Formula; Case; Theory; Remark; Result
a-HfO2 with an OH site density of 6.7 sites/nm²; "reaction C6H9* + H2O → BuCCH + OH* at a full inhibitor layer of 1-hexyne (bound by BuCCH + OH* → C6H9* + H2O; 5.0 per nm²), 1.19 nm² supercell"; rev-vdW-DF2//r2SCAN+rVV10; "r2SCAN+rVV10 missed its lab check on layers' densities and losses; one patch of a glass that a learned potential made; other bonds change too; the reference surface relaxed to a lower form"; "ΔE‡ (from the adsorbed state) 0.65 eV; ΔE_TS (vs. separated reactants) -0.17 eV; reaction energy with the products still adsorbed, referenced to the separated reactants -1.06 eV; reaction energy including product desorption, relative to the separated reactants -0.74 eV; ΔE_des (gaseous product) 0.32 eV"
Mo native oxide, modeled as a-MoO3 with 4.1 OH/nm²; "reaction [C4H12NSi]* + Ru(tmm)(CO)3 → [C4H12NSi]Ru(tmm)(CO)2* + CO (Ru(tmm)(CO)3 = tricarbonyl(trimethylenemethane)ruthenium) at a full inhibitor layer of bis(dimethylamino)dimethylsilane (bound by SiMe2(NMe2)2 + H* → SiC4H12N* + C2H7N; 2.0 per nm²), 1.46 nm² supercell"; optB88-vdW//r2SCAN+rVV10; "not checked against measurements; one patch of a glass that a learned potential made"; "reaction energy with the products still adsorbed, referenced to the separated reactants 0.25 eV; reaction energy including product desorption, relative to the separated reactants 0.49 eV"
bare Cu(111); "reaction [C4H7O2]* + HfCl4 → Cl* + [C4H7O2]HfCl3* at a full inhibitor layer of butanoic acid (bound by nPrCOOH → C4H7O2* + ½ H2; 6.1 per nm²), less one molecule per cell,, 1.48 nm² cell"; optB88-vdW//r2SCAN+rVV10; "not checked against measurements; the top may be a constrained point on the way into the layer"; ΔE_TS (vs. separated reactants) 0.55 eV
bare W(110) slab; "dicarbonyl(methylcyclopentadienyl)(nitrosyl)molybdenum adsorbed on a full inhibitor layer of aniline (bound by aniline → C6H6N* + ½ H2; 2.7 per nm²), less one molecule per cell,, 1.48 nm² supercell"; transition-state theory on optB88-vdW//r2SCAN+rVV10; "not checked against measurements; with estimated vibrations"; "activation energy for molecular desorption from the Arrhenius equation at 250 °C 1.19 eV; 150 °C rate constant for desorption as the intact molecule, as log10(k/s⁻¹) 7.9; 250 °C rate constant for desorption as the intact molecule, as log10(k/s⁻¹) 10.6; 350 °C rate constant for desorption as the intact molecule, as log10(k/s⁻¹) 12.4"
methylated amorphous SiO2 (a model of SiOCH), with 2.8 Si-CH3 and 1.4 OH per nm², carrying the product of O-H* + Ru(acac)2(CO)2 → O-Ru(acac)(CO)2* + Hacac; H2 adsorbed, 1.45 nm² cell; r2SCAN+rVV10; "one patch of a glass that a learned potential made; the slab may have a lower form"; "supercell dipole moment change due to adsorption, positive when the positive end points to the vacuum 0.39 e Å; zero-point energy (ZPE) contribution to the adsorption energy 0.18 eV; ΔS_ads (harmonic, 250 °C, 1 bar) -124 J/(mol K)"
disordered RuO2 layer on Ru(0001), with 3.8 OH per nm² (a model of ruthenium's native oxide), carrying the product of WF6 → WF5* + F* (with further changes of bonds); reaction WF5* + H2 → WHF4* + HF, 1.57 nm² periodic slab, gas held at 10 Pa; transition-state theory on optB88-vdW//r2SCAN+rVV10; "not checked against measurements; its electronic state is in doubt; one patch of a glass that a learned potential made; the precursor's own reaction is doubtful"; "Arrhenius activation energy of the surface reaction starting from the adsorbed state at 250 °C 1.56 eV; log10 of the surface reaction rate constant relative to the adsorbed state, k in s⁻¹, T = 250 °C -4.2; log10 of the back-reaction rate constant in s⁻¹ at 250 °C 10.5; log10 of the fraction of impinging molecules that react at 250 °C -17.2"
bare Ru(0001); "TiBr4 adsorbed on a full inhibitor layer of butanethiol (bound by BuSH → C4H9S* + ½ H2; 5.7 per nm²), 1.57 nm² cell, gas at 10 Pa"; transition-state theory on rev-vdW-DF2//r2SCAN+rVV10; "not checked against measurements; with estimated vibrations"; log10(equilibrium coverage) of the molecularly adsorbed species at 400 °C, as a fraction of sites and with reactions neglected -9.0
TiN(100) (clean surface); "reaction GaCl3 → GaCl2* + Cl* at a full inhibitor layer of butanethiol (bound by BuSH → C4H9S* + ½ H2; 5.6 per nm²), less one molecule per cell,, 1.78 nm² supercell"; r2SCAN+rVV10; "not checked against measurements; other bonds change too; the reference layer relaxed to a lower form"; reaction energy with the products still adsorbed, referenced to the separated reactants -1.73 eV